Calculated properties

1. ZrNiB₄ (Cmmm, no. 65): DFT-HSE06 calculated band gap 0.0 eV
2. Li₃Cl₂At (Imm2, no. 44), -2.4% (001) biaxial strain: HISS calculated smallest direct gap 4.426 eV
3. BaSiTeO₆ (P6̄c2, no. 188): DFT-PBEsol elastic constant C33 142.8 GPa, elastic constant C44 35.39 GPa, Poisson's ratio (Hill average) 0.301, longitudinal speed of sound in a polycrystal 5.896 km/s, transverse speed of sound in a polycrystal 3.147 km/s, elastic Debye temperature 435.9 K
4. Zr₄RuCu (Cmmm, no. 65): DFT (LDA) volume 18 Å³ per atom
5. MgZrIrAl (F4̄3m, no. 216): r²SCAN+rVV10 hole mass (harmonic mean over directions) 0.601 m_e
6. Al₄PAs₂Sb (R3m, no. 160): DFT (LDA) formation energy -0.4 eV per atom
7. Al₄GeO₈ (C2/m, no. 12), +1% axial strain in the [100] direction: DFT-PBEsol (remark: without LO-TO splitting) highest zone-center phonon 878 cm⁻¹
8. KBr₂ (R3̄m, no. 166): DFT-PBEsol lowest optical phonon at the zone centre (negative if imaginary) 22.80 cm⁻¹, mean electronic relative permittivity 3.386, long-wavelength refractive index (mean over directions) 1.840, birefringence (extraordinary less ordinary index) 0.974
9. VMoSe₃Te (P3m1, no. 156): rVV10 formation energy -0.5 eV per atom
10. Mg3BN3 (P63/mmc), at 8 GPa: SCAN0 calculated smallest direct gap 3.603 eV
11. Sc₄SnC₂Sb (P6̄m2, no. 187): DFT-HSE06 (remark: without LO-TO splitting) highest zone-center phonon 552 cm⁻¹
12. InGa2SbAs2 (Cm): DFT-HSE06 calculated smallest direct gap 0.584 eV, hole mass (harmonic mean over directions) 0.085 m_e